Computed values

HSE06-D3(BJ)//r2SCAN+rVV10 gives the etch step (*O)3HfF + HCl(g) → (*O)2HfClF···*OH (HCl adding across the Hf-O back bond; Hf in place of the reacting Si atom) on (101)-oriented α-cristobalite SiO2 with 4.9 single surface silanol groups per square nanometer (1.63 nm² cell) a calculated initial thin-slab band gap including surface states of 7.66 eV, a slab HOMO energy vs. vacuum before the reaction step of -9.11 eV, a slab LUMO energy vs. vacuum before the reaction step of -1.45 eV, a calculated E_gap (thin slab, incl. surface states, TS) of 7.69 eV and a calculated HOMO–LUMO gap of the thin slab with the reaction products adsorbed, including surface states of 7.34 eV. HSE06-D3(BJ)//r2SCAN+rVV10 predicts that the etch step (*Si)3Si(CH3) + HF(g) + HF(g) → (*Si)2SiF(CH3) + *SiH + HF(g) (HF breaking the Si-Si back bond, with a second HF as the proton's relay) on Si(111), with one CH3 on each top Si atom (1.15 nm² cell) (remark: its k-points omit Γ, so the gap may be too wide) has a calculated initial thin-slab band gap including surface states of 1.81 eV, a slab HOMO energy vs. vacuum before the reaction step of -4.37 eV, a slab LUMO energy vs. vacuum before the reaction step of -2.56 eV, a calculated thin-slab E_gap incl. surface states after reaction and desorption of any volatile product of 1.88 eV, a highest occupied orbital energy ε_HOMO of the slab relative to E_vac (post-step, any volatile product removed) of -4.52 eV and a lowest unoccupied eigenvalue of the reacted slab, referenced to the vacuum level, with no gas-phase products present of -2.63 eV.